compound  symmetry  method  result
Mo3CrB4  No. 44  r2SCAN  elastic constant C44 221 GPa; elastic constant C55 221 GPa; elastic constant C66 253 GPa
SrAg2(CO3)2  No. 147  r²SCAN+rVV10  4d-projected electron count per Ag site in the occupied bands 9.9; band center ε_4d − E_VBM of occupied Ag states -1.74 eV; 2p-projected electron count per C site in the occupied bands 1.4; band center ε_2p − E_VBM of occupied C states -6.65 eV; 2p-projected electron count per O site in the occupied bands 4.8; band center ε_2p − E_VBM of occupied O states -3.76 eV
YMnC2  P63/mmc  r2SCAN  unscreened free-carrier plasma energy ħω_p 3.12 eV; minimum Drude plasma frequency over polarization directions 2.25 eV; lowest plasmon frequency 15.38 eV; solar energy absorption of an opaque layer 60 %; luminous transmittance of a 10 nm thick film 48 %; energy width ΔE of the hyperbolic window 0.00 eV
Nb3MoMn2  No. 123  r2SCAN  Mo-site V_zz 4.46 ×10²¹ V/m²; EFG asymmetry (Mo) 0.00; unsigned quadrupole coupling constant (QCC) of Mo 2.37 MHz; highest zero-field quadrupole resonance frequency of the Mo nuclei 0.712 MHz; Mn-site V_zz -1.23 ×10²¹ V/m²; EFG asymmetry (Mn) 0.00